Computed values

formula & symmetry & system & functional & remark & result \\
\hline
ordered MgNbI0.5Br3.5 & Cm & - & rVV10 & - & volume per atom 27.3 Å³/atom \\
tetragonal tungstia & P4/ncc & (001) biaxial strain, ε = +2% & r²SCAN & - & E(ε) − E(0) 5.421 meV per atom \\
Ca2PdZn2 & Immm & - & GGA-PBEsol & - & compression modulus 54 GPa \\
ordered Ga0.6Al0.4As0.8Sb0.2 & Cm & - & AK13 & - & hole effective mass (harmonic mean over directions) 0.244 m_0 \\
KAgHfF6 & P312 & - & GGA-PBEsol & - & ΔEf -2.94 eV per atom \\
Zn4InGaO7 & P63/mmc & (0001) biaxial strain, ε = +2.4% & GGA-PBEsol & doubtful & ε(0) 11.9 \\
ordered Mg0.5Cd0.5Se & Cm & - & r²SCAN & - & polycrystalline shear modulus in the Voigt-Reuss-Hill approximation 16.04 GPa; Hill Young's modulus EH 43.56 GPa; max. Γ phonon freq. (computed cell) 292.9 cm⁻¹; ΔE_mix vs. P63mc CdSe and P63mc MgSe 3.028 meV per atom; VRH Poisson's ratio 0.357; longitudinal wave speed cL in a polycrystal 4.035 km/s \\
MgScRh4 & F-43m & - & WC & - & calculated E_gap 0.00 eV \\
PdFeOTe & P4/nmm & - & r²SCAN & doubtful: it relaxed to a cell whose proportions differ from the given one's by over 8% & density of states within about 0.2 eV of the Fermi energy 0.433 states/eV per atom; spin polarization near EF -29.15 %; polycrystalline shear modulus in the Voigt-Reuss-Hill approximation 26.29 GPa; Hill Young's modulus EH 71.76 GPa; elastic modulus C11 176.6 GPa; elastic modulus C12 118.9 GPa \\
In2PBi & I-42d & - & GGA-PBEsol & - & elastic modulus C44 30.09 GPa; VRH Poisson's ratio 0.302; longitudinal wave speed cL in a polycrystal 3.508 km/s; polycrystalline transverse sound velocity 1.867 km/s; elastic Debye temperature θD 197.8 K \\
HfWSi & Fmmm & - & GGA-PBEsol & - & intrinsic resistivity at 300 K 44.2 μΩ cm \\
FrSr2F5 & I4/mmm & - & HSE & - & calculated minimum direct band gap 7.619 eV \\